DFT results

[GGA-PBEsol] β-SiC, Cd_{Si} defect, q = -2 (remark: from a small supercell, whose images affect the defect strongly): on-site force constant of Cd (in any direction) = 15.3 eV/Å²